Within evGW@r2SCAN, SnTeS4 (P2/m) is found to have a calculated minimum vertical band gap of 1.897 eV.
Within DFT-HSE06, Zn2Si2P3Sb (C2) is found to have a calculated minimum vertical band gap of 1.549 eV and a mh* (harmonic average over directions) of 0.248 m_0.
Cd6MgS7 (R3m) was studied in DFT-HSE06, where its calculated minimum vertical band gap equals 2.349 eV.
Within DFT-PBEsol, Zn7CdO8 (P3m1) (-1% biaxial strain in the (11-20) plane) is found to have a calculated minimum vertical band gap of 0.149 eV.
Within DFT-HSE06, Hg3SnS4 (P-43m) (+1% biaxial strain in the (001) plane) is found to have a calculated minimum vertical band gap of 1.628 eV, a strain energy Es of 0.627 meV atom⁻¹ and an average in-plane stress (tensile positive) of 0.361 GPa.
Within DFT-HSE06, CsKLiSb (P21/m) is found to have a calculated minimum vertical band gap of 1.866 eV and a mh* (harmonic average over directions) of 1.667 m_0.
Within DFT-HSE06, Cd7HgS7Se (R3m) is found to have a calculated minimum vertical band gap of 1.114 eV.
AuZnRbTe2 (Cmme) (+2.4% biaxial strain in the (010) plane) was studied in GLLB-SC, where its calculated minimum vertical band gap equals 2.733 eV.